| formula | symmetry | case | method | remark | result | measured |
|---|---|---|---|---|---|---|
| Na2AgPbCl6 | R3 | neutral Cl vacancy (site 2 of 2), 30-atom cell | LDA | - | density of states within about 0.4 eV of the Fermi level 0.290 states/eV per atom | - |
| AlPtHf | P31m | - | r2SCAN | - | lattice constant a 7.028 Å; lattice constant c 3.666 Å | - |
| LuLiTe<sub>2</sub> | P-3m1 | (11-20) surface plane, 6.3 Å thick layer | TASK | - | electron affinity 2.9 eV | - |
| RuTa<sub>5</sub> | C2/m | (1 0 0) surface plane, 4.8 Å thick layer | PBEsol | - | calculated band gap 0.0 eV | - |
| YInGeS4 | P21 | neutral In vacancy, 28-atom cell, from the pure elements | HSE06 | doubtful: it includes the strain energy of another functional's geometry | defect formation energy 1.2 eV | - |
| SnGe9Si2 | P-4m2 | neutral Ge-on-Sn antisite, 48-atom cell | r2SCAN | - | calculated widest gap near the Fermi level 0.358 eV; calculated gap between filled and empty levels 0.358 eV | - |
| CuZrP2 | P4/nmm | (100) surface, 7.1 Å film | BLYP | - | density of states within about 0.2 eV of the Fermi level 0.313 states/eV per atom | - |
| Cu<sub>5</sub>Au<sub>4</sub>Ni | P4/mmm | (1 0 1) surface plane, 11.0 Å thick layer | r2SCAN+rVV10 | - | surface energy 1.8 J/m2 | - |
| B13C2 | R-3m | N substituting for B (next to 5 B and 1 C), 1 in 52 | r2SCAN | - | lattice constant a 5.609 Å; lattice constant c 12.17 Å; mean distance from the doped site to its 6 nearest neighbours 1.746 Å; change in volume per atom -0.611 % | - |
| CuPdHf | P4/mmm | - | PBEsol | - | elastic constant C33 305.9 GPa; elastic constant C44 72.07 GPa; Poisson's ratio (Hill average) 0.344 | - |
| Mo<sub>3</sub>CsTe<sub>3</sub> | - | thin film exposing the (10-10) face, ca. 9 Å thick, outermost cesium exchanged for potassium | HISS | - | calculated band gap 0.0 eV | - |
| FeCo2Pt | P4/mmm | Ni substituting for Co, 1 in 16 | PBEsol | - | lattice constant a 3.634 Å; lattice constant c 3.613 Å; mean distance from the doped site to its 12 nearest neighbours 2.570 Å; change in volume per atom -0.016 % | - |
| MoTaS<sub>3</sub>Te | P2/m | free-standing 2D crystal, layer count 1 | rVV10 | doubtful | work function 5.0 eV | - |
| LaYPd4Al2 | P-6m2 | Cd substituting for Al, 1 in 8 | SCAN | doubtful: it includes the strain energy of another functional's geometry | substitution energy 1.2 eV | - |
| double perovskite ReZnBa<sub>2</sub>O<sub>6</sub> | - | neutral V<sub>Re</sub> center, 40 atoms per supercell | r2SCAN | - | mean outward shift of the defect site's first shell of neighbours 0.285 Å; largest shift of a host atom 0.285 Å | - |
| 21R-SiC | - | Sn<sub>Si</sub> center (site 1 of 7), 3.57% Sn-doped | HSE06 | - | calculated widest gap near the Fermi level 2.581 eV; calculated gap between filled and empty levels 2.581 eV | undoped SiC (21R, R3m): band gap 2.86 eV (4.2 K, indirect, exciton gap (exciton binding energy not added)) |